When the reaction Ru(acac)* + H* → Ru* + Hacac* on Al/Ru-terminated RuAl(110) (Hacac: acetylacetone (enol), acac: acetylacetonate) is calculated with RPBE//rev-vdW-DF2 (remark: the saddle is only one stage's, and another may be higher; a much lower path may exist; DFT didn't follow the whole path), the activation energy E$_a$ (reference: reactants adsorbed separately) is 2.02 eV.

When the reaction MoF6* + H* → MoF5* + HF* on Si-terminated Mo3Si(110) precovered with 14.8 H per nm² (1.35 nm² cell) is calculated with optB88-vdW//rev-vdW-DF2 (remark: the same calculation in rev-vdW-DF2 missed its lab check on clean surfaces' barriers; the layer rearranges into a higher form than its reference, and a lower one may exist), the activation energy E$_a$ (reference: reactants adsorbed separately) is 2.02 eV and the transition-state energy relative to that on the clean surface, both referenced to the gas phase is 0.42 eV.

We ran r²SCAN+rVV10//rev-vdW-DF2 on the reaction of adsorbed Ir(cod) with adsorbed O to give adsorbed Ir and adsorbed cyclo[CH(O)CH$_2$CH$_2$CHCHCH$_2$CH$_2$CH] on Ir(100) (cod: 1,5-cyclooctadiene) (remark: the same calculation in rev-vdW-DF2 missed its lab check; only an estimate, as no saddle converged) and found that its activation energy E$_a$ (reference: reactants adsorbed separately) is 2.53 eV.

We ran rev-vdW-DF2 on HfBr$_4$* + H* → HfBr$_3$* + HBr* on HfN(100) (Hf/N termination) (remark: this method missed its lab check; freeing the products takes more than this barrier; a reactant or product has no intact minimum) and found that its activation energy E$_a$ (reference: reactants adsorbed separately) is 3.23 eV.

When the reaction Ti(CH3)2Cp2* + H* → Ti(CH3)2(Cp)* + CpH* on Si-terminated C54-TiSi2(111) precovered with 13.2 H per nm² (slab area 1.82 × 10⁻¹⁴ cm² per cell) is calculated with RPBE//rev-vdW-DF2 (remark: the surface itself rearranges; the layer rearranges into a lower form than its reference; the layer has a lower arrangement that the search missed; the search may have missed a lower arrangement of the layer; may include a further rebuilding of the surface; only an estimate, as no saddle converged), the activation energy E$_a$ (reference: reactants adsorbed separately) is 1.58 eV.

When the reaction Zr(CH3)2* + H* → Zr(CH3)* + CH4* on Al-terminated D023-ZrAl3(110) is calculated with rev-vdW-DF2 (remark: this method missed its lab check; the saddle is only one stage's, and another may be higher; DFT didn't follow the whole path), the activation energy E$_a$ (reference: reactants adsorbed separately) is 0.88 eV.

We ran r²SCAN+rVV10//rev-vdW-DF2 on the reaction NH$_3$* + O* → NH$_2$* + OH* on Al/Cu-terminated η2-CuAl(001) (axes b < c < a) (remark: the same calculation in rev-vdW-DF2 missed its lab check; a lower minimum lies just before the saddle; the top lies below the separated reactants or products) and found that its activation energy E$_a$ (reference: reactants adsorbed separately) is -0.06 eV.

We ran RPBE//rev-vdW-DF2 on Co(tmeda)Cl2 + AlCl3 → Co(tmeda)Cl + AlCl4 with each species adsorbed on Al/Co-terminated CoAl(110) (tmeda: tetramethylethylenediamine) (remark: may include the slab's own magnetism; the program warned about an electronic state; a lower minimum lies just before the saddle; only an estimate, as no saddle converged; further bonds break past the saddle) and found that its activation energy E$_a$ (reference: reactants adsorbed separately) is 0.89 eV.

When Al(CH$_3$)$_3$* + NiCl$_2$* → Al(CH$_3$)$_3$Cl* + NiCl* on NiAl(100) (Al termination) is calculated with rev-vdW-DF2 (remark: this method missed its lab check; only an estimate, as no saddle converged; further bonds break past the saddle), the activation energy E$_a$ (reference: reactants adsorbed separately) is 0.21 eV.

When the reaction Cu(hfac)* + H* → Cu* + Hhfac* on Al/Cu-terminated θ-CuAl2(101) (Hhfac: hexafluoroacetylacetone (enol), hfac: hexafluoroacetylacetonate) is calculated with RPBE//rev-vdW-DF2 (remark: the saddle is only one stage's, and another may be higher; a lower path, on which other bonds change too, may exist; the barrier may be far too high, as the path may not begin at the reactant's lowest pose; DFT didn't follow the whole path), the activation energy E$_a$ (reference: reactants adsorbed separately) is 2.14 eV.

When the reaction Rh(cod)(Cp)* + O* → Rh(cyclo[CCH2CH2CHCHCH2CH2CH])(Cp)* + OH* on Rh(100) (cod: 1,5-cyclooctadiene) is calculated with optB88-vdW//rev-vdW-DF2 (remark: the same calculation in rev-vdW-DF2 missed its lab check), the activation energy E$_a$ (reference: reactants adsorbed separately) is 1.38 eV.

When the reaction Ru(CH2CHCHCH2)(PhEt)* + O* → Ru(CH2CHCHCH2)* + cyclo[C(CH2CH3)CH(O)CHCHCHCH]* on Ru(10-15) precovered with 5.9 O per nm² (1.69 nm² cell, PhEt: ethylbenzene) is calculated with r²SCAN+rVV10//rev-vdW-DF2 (remark: the same calculation in rev-vdW-DF2 missed its lab check on clean surfaces' barriers; the layer rearranges into a higher form than its reference, and a lower one may exist; the search may have missed a lower arrangement of the layer; only an estimate, as no saddle converged), the activation energy E$_a$ (reference: reactants adsorbed separately) is 1.51 eV.

When the elementary step WF$_6$* + Zn* → WF$_5$* + ZnF* on W(110) is calculated with RPBE//rev-vdW-DF2 (remark: an adsorbed state has a lower form, perhaps behind a barrier; only an estimate, as no saddle converged; further bonds break past the saddle), the activation energy E$_a$ (reference: reactants adsorbed separately) is 0.23 eV.

We ran optB88-vdW//rev-vdW-DF2 on c-[CCHCH$_2$CH$_2$CHCHCH$_2$CH]* + O* → c-[CCH$_2$CH$_2$CHCCHCH$_2$CH]* + OH* on Pt(111) (remark: the same calculation in rev-vdW-DF2 missed its lab check) and found that its activation energy E$_a$ (reference: reactants adsorbed separately) is 1.37 eV.

We ran optB88-vdW//rev-vdW-DF2 on the reaction NiCl* + H* → Ni* + HCl* on Ni/Si-terminated NiSi(010) (axes b < a < c) (remark: the same calculation in rev-vdW-DF2 missed its lab check; the surface itself rearranges) and found that its activation energy E$_a$ (reference: reactants adsorbed separately) is 1.60 eV.

We ran r²SCAN+rVV10//rev-vdW-DF2 on TaI$_5$* + H* → TaI$_4$* + HI* on Al-terminated Al$_3$Ta(110) with a H precoverage of 17.2 per nm² (slab area 1.4 × 10⁻¹⁴ cm² per cell) (remark: the same calculation in rev-vdW-DF2 missed its lab check on clean surfaces' barriers; the surface itself rearranges; it may split as it lands; the barrier may be too high, as the path starts above the reactants' lowest state; the layer rearranges into a higher form than its reference, and a lower one may exist; the search may have missed a lower arrangement of the layer; may include a further rebuilding of the surface; the path's real top is probably higher; only an estimate, as no saddle converged) and found that its activation energy E$_a$ (reference: reactants adsorbed separately) is 3.40 eV.